Computed values

formula & system & functional & remark & result \\
\hline
bixbyite In$_{2}$O$_{3}$ & O–Zr complex (O$_{\mathrm{i}}$–Zr$_{\mathrm{In}}$), charge 0, spin 1/2, on the In site with 6 O at a mean 2.19 Å, about C1 symmetry, nucleus: O with 3 In at 2.11 to 2.23 Å and 1 Zr at 2.18 Å, 2.49 Å from the atom with the most spin & DFT-HSE06 & this charge is never the stable one; the sign means little, as η is near 1 & quadrupole coupling eQVzz/h of ¹⁷O -1.02 MHz; field-gradient asymmetry η 0.93 \\
a free-standing (110) film of 6 cation layers cut from rutile (P42/mnm) GeO2 & 2×1 cell, bare, doped with 2 Y for Ge and 1 O vacancy per 36 Å² cell, dopants in the outermost cation layer & one-shot HSE06 on r2SCAN+rVV10 orbitals and geometries & the same calculation in r2SCAN+rVV10 missed its lab check & segregation energy from the film's middle (negative if favorable) -1.215 eV per Y \\
α-cristobalite SiO2(101) with 4.9 single silanols per nm² & gain peak (mostly the O-H stretch of OH bonded to Si; the lower in wavenumber of 2 such) in the infrared difference spectrum (after less before, reacting groups only, field normal to the surface, 20 cm-1 line width) of the step O-SiMe3* + Al2Me6 → O-Al2Me5* + SiMe4 (earlier: SiMe3(NMe2) binds at O-H and loses NMe2 as HNMe2), 1.6 nm² cell & r2SCAN+rVV10 & not checked against measurements; the product may have lower forms & infrared intensity gained (per cell, as that of one line of the same height) 22 km/mol \\
OH⁻-mediated Si–N bond breaking in the Si(OH)$_{3}$-NHSi(NH$_{2}$)$_{3}$ cluster model of silicon nitride in water & 3 further explicit waters, etchant at 1 mol/L, associative path & ωB97M-V/SMD//B3LYP-D4 & this method missed its lab check & Gibbs energy of the reactant complex relative to the separated reactants (25 °C) 2.9 kJ/mol; Gibbs energy of the first transition state relative to the separated reactants (Si-O forms, 25 °C) 40.8 kJ/mol; Gibbs energy of the first intermediate relative to the separated reactants (adduct, 25 °C) 22.6 kJ/mol; Gibbs energy of the second transition state relative to the separated reactants (H transfer, 25 °C) 54.9 kJ/mol; Gibbs energy of the second intermediate relative to the separated reactants (adduct, 25 °C) 32.2 kJ/mol; Gibbs energy of the third transition state relative to the separated reactants (Si-N breaks and H transfer, 25 °C) 34.2 kJ/mol \\
amorphous In-Zn mixed oxide with a molar In-to-Zn ratio of 1:1 & Zn atom (bonded to 4 O at 1.91 to 2.03 Å), defect-free, quenched sample 5 & DFT-r2SCAN & such values missed their lab check; a learned potential made the glass & quadrupole coupling C_Q of ⁶⁷Zn 15.8 MHz; field-gradient asymmetry η 0.56 \\
amorphous InGaZnO_x (In/Ga/Zn molar ratio 2/1/3) & O atom (bonded to 2 In and 1 Zn; 2.95 Å from the defect) at an O vacancy (charge +2; the missing O was bonded to 2 In and 1 Zn; nearest metals Zn at 2.3 Å, In at 2.3 Å, In at 2.8 Å, In at 3.1 Å and In at 3.2 Å) & LAK on r2SCAN geometries & such values missed their lab check; a learned potential made the glass & quadrupole coupling C_Q of ¹⁷O 4.04 MHz \\
gas-phase reaction SiCl(CH$_{3}$)$_{2}$(N(CH$_{3}$)$_{2}$) + HCl = SiCl$_{2}$(CH$_{3}$)(N(CH$_{3}$)$_{2}$) + CH$_{4}$ & - & transition-state theory with Eckart tunneling on CCSD(T)//ωB97X-D3(BJ) & the same calculation in ωB97M-V missed its lab check on rates & log10 of the rate constant in cm³ molecule⁻¹ s⁻¹ (100 °C, high-pressure limit) -37.0; log10 of the rate constant in cm³ molecule⁻¹ s⁻¹ (200 °C, high-pressure limit) -32.1; log10 of the rate constant in cm³ molecule⁻¹ s⁻¹ (300 °C, high-pressure limit) -28.8; log10 of the rate constant in cm³ molecule⁻¹ s⁻¹ (400 °C, high-pressure limit) -26.5 \\
amorphous-phase Ga$_{2}$O$_{3}$ & O atom (bonded to 3 Ga at 1.87 to 1.88 Å), defect-free, quenched sample 8 & DFT-r2SCAN & such values missed their lab check; a learned potential made the glass & quadrupole coupling C_Q of ¹⁷O 5.37 MHz; field-gradient asymmetry η 0.45 \\